DFT results

1. Sr2PdIn2Sn4 (space group I4/mmm): HSEsol electronic DOS in a window of about ±0.4 eV centered on the Fermi energy 0.431 states/eV per atom
2. ZrNbW2N4 (space group P-6m2): MACE-MPA-0 (machine-learned potential) (remark: doubtful: it relaxed to a cell whose proportions differ from the given one's by over 8%) min. optical phonon freq. at Γ (imag. as negative) 59.91 cm⁻¹
3. V2WTa2C5 (space group R3m), neutral W antisite on the Ta site (W_Ta) (site 1 of 2), vs. pure elements, 40 atoms/cell: DFT-r2SCAN (remark: doubtful: the cells may differ in a second way, such as a distortion that only some of them made, so their differences needn't come from the stated change) ΔE_f 1.6 eV
4. Rb2CaZn2SeS3 (space group Cm): r2SCAN+D4 highest Gamma-point phonon wavenumber of the calculated cell 327.6 cm⁻¹, mixing energy relative to Rb2CaZn2Se4 and Rb2CaZn2S4 in the C2/m structure -0.975 meV/atom
5. TaNbCo2Cu2 (space group Cm): DFT-r2SCAN electronic DOS in a window of about ±0.4 eV centered on the Fermi energy 1.160 states/eV per atom
6. ZrOsAs (space group P31m), neutral Zr-on-Os antisite, 27-atom cell, from the pure elements: PET-OMAD-S (machine-learned potential) ΔE_f 0.0 eV
7. Hf5Fe4Cu (space group P4/mmm): HISS calculated bandgap energy 0.0 eV
8. ScZnIn (space group P63mc): BEEF-vdW (remark: doubtful: it includes the strain energy of another functional's geometry) formation energy -0.3 eV per atom